PBEsol on r²SCAN geometries predicts that vacancy-mediated migration of Ir in niobium nitride (P-6m2, hexagonal) (on N's site, paired with a vacancy of N) (remark: not checked against measurements) has a vacancy–solute binding energy, positive for attraction of 1.12 eV.
RPBE on r²SCAN geometries predicts that W migration by the vacancy mechanism in RuSi (Pm-3m) (on Si's site, paired with a vacancy of Si) (remark: not checked against measurements; may not be converged with the cell's size) has a vacancy–solute binding energy, positive for attraction of 0.49 eV.
PBEsol on r²SCAN geometries gives vacancy-mediated migration of Pt in niobium diboride (P6/mmm, hexagonal) (on Nb's site, paired with a vacancy of Nb) (remark: not checked against measurements) a vacancy–solute binding energy, positive for attraction of 0.47 eV.
optB86b-vdW on r²SCAN geometries gives vacancy-mediated migration of Ni in titanium monosilicide (Pnma, orthorhombic) (on Ti's site, paired with a vacancy of Ti, axes b < c < a) (remark: not checked against measurements) a vacancy–solute binding energy, positive for attraction of 0.35 eV.